Computed values

At the r²SCAN level, the InGaNSb (100) surface (Pmn21, #31) (11.5 Å thick) shows an ionization potential of 4.8 eV.